the reaction Rh(cyclo[CCHCHCHCH])(C2H4)2* → Rh(C2H4)2* + cyclo[CCHCHCHCH]* on Si-terminated MnP-type RhSi(011) (axes b < a < c); harmonic transition-state theory on r2SCAN+rVV10//rev-vdW-DF2 (remark: the same calculation in rev-vdW-DF2 missed its lab check on barriers; an adsorbate's ring lies on the surface, and has nearly left its metal; the saddle has no imaginary mode on a rigid slab; the barrier may be too low, as DFT didn't follow the whole path); 200 °C forward rate constant, log10(k/s⁻¹) 2.3; 300 °C forward rate constant, log10(k/s⁻¹) 4.0; 400 °C forward rate constant, log10(k/s⁻¹) 5.3
the reaction SiCl4* → SiCl3* + Cl* on Si-terminated tetragonal WSi2(112) precovered with 2.4 O per nm², 1.24 nm² cell; harmonic transition-state theory on RPBE//rev-vdW-DF2 (remark: the layer rearranges into a lower form than its reference; the layer has a lower arrangement that the search missed; counts from the reactant's rearranged layer; the top may be too high, as its layer is in a higher form than the reactant's; the reactant is unbound in this method, so this means little); 200 °C forward rate constant, log10(k/s⁻¹) 0.8; 300 °C forward rate constant, log10(k/s⁻¹) 2.9; 400 °C forward rate constant, log10(k/s⁻¹) 4.3
CH₃CH₂I(ads) → CH₂CH₂I(ads) + H(ads) on chd-precovered (1.9 nm⁻²) Ru(0001), 1.59 nm² cell, chd: 1,3-cyclohexadiene; harmonic transition-state theory on r2SCAN+rVV10//rev-vdW-DF2 (remark: the same calculation in rev-vdW-DF2 missed its lab check on clean surfaces' barriers; only an estimate, as no saddle converged; may be too fast, as any rise to the separated fragments isn't counted; a reactant or product has no intact minimum; further bonds break past the saddle); 200 °C forward rate constant, log10(k/s⁻¹) 3.9; 300 °C forward rate constant, log10(k/s⁻¹) 5.4; 400 °C forward rate constant, log10(k/s⁻¹) 6.4
SiH₃N(CH₃)₂* → N(CH₃)₂* + SiH₃* step on a mixed Co/Si-terminated CoSi(100) slab carrying 3.4 co-adsorbed CH₂CHCH₂ per nm², supercell area of 1.17 nm²; harmonic transition-state theory on RPBE//rev-vdW-DF2 (remark: an adsorbed state may be short-lived; it may split as it lands; the layer rearranges into a higher form than its reference, and a lower one may exist; only an estimate, as no saddle converged; may be too fast, as any rise to the separated fragments isn't counted; the reactant is unbound in this method, so this means little); 200 °C forward rate constant, log10(k/s⁻¹) -7.7; 300 °C forward rate constant, log10(k/s⁻¹) -4.3; 400 °C forward rate constant, log10(k/s⁻¹) -1.9
Al–ligand bond cleavage in Al(CH₃CH(CH₂)CH₃)2* yielding Al(CH₃CH(CH₂)CH₃)* and CH₃CH(CH₂)CH₃* on the Al/Ru-terminated RuAl(110) slab; harmonic transition-state theory on rev-vdW-DF2 (remark: this method missed its lab check on barriers); 200 °C forward rate constant, log10(k/s⁻¹) 10.6; 300 °C forward rate constant, log10(k/s⁻¹) 10.9; 400 °C forward rate constant, log10(k/s⁻¹) 11.1; log10 of the reverse reaction rate per site in s⁻¹ at unit coverages and 300 °C 7.8
reaction AlCpI2* → AlI2* + (Cp)* on Al-terminated NiAl(100); harmonic transition-state theory on rev-vdW-DF2 (remark: this method missed its lab check on barriers; an adsorbate's ring lies on the surface, and has nearly left its metal); 200 °C forward rate constant, log10(k/s⁻¹) 12.5; 300 °C forward rate constant, log10(k/s⁻¹) 12.7; 400 °C forward rate constant, log10(k/s⁻¹) 12.8
reaction Rh(EtCp)(chd)* + O* → Rh(chd)* + cyclo[C(CH2CH3)(O)CHCHCHCH]* on Rh(111) precovered with 7.6 O per nm², 1.57 nm² cell, chd: 1,3-cyclohexadiene; harmonic transition-state theory on r2SCAN+rVV10//rev-vdW-DF2 (remark: the same calculation in rev-vdW-DF2 missed its lab check on clean surfaces' barriers; the energy of spin polarization is rev-vdW-DF2's; the layer rearranges into a lower form than its reference; includes a transfer of charge that depends on the cell, and is probably overstated; the layer has a lower arrangement that the search missed; the layer rearranges into a higher form than its reference, and a lower one may exist; the search may have missed a lower arrangement of the layer; the path may rise further; only an estimate, as no saddle converged; the slab's lower magnetic state isn't used; may be too fast, as any rise to the separated fragments isn't counted); log10(k_f/s⁻¹) at 200 °C, per site at unit coverages -4.3; log10(k_f/s⁻¹) at 300 °C, per site at unit coverages -1.4; log10(k_f/s⁻¹) at 400 °C, per site at unit coverages 0.6
dissociation of adsorbed CH₂CH into adsorbed CH₂ and CH on the (110) surface of tetragonal MoSi₂, Mo/Si-terminated; harmonic transition-state theory on r2SCAN+rVV10//rev-vdW-DF2 (remark: the same calculation in rev-vdW-DF2 missed its lab check on barriers); 200 °C forward rate constant, log10(k/s⁻¹) 4.9; 300 °C forward rate constant, log10(k/s⁻¹) 6.3; 400 °C forward rate constant, log10(k/s⁻¹) 7.2; log10 of the reverse reaction rate per site in s⁻¹ at unit coverages and 300 °C -2.8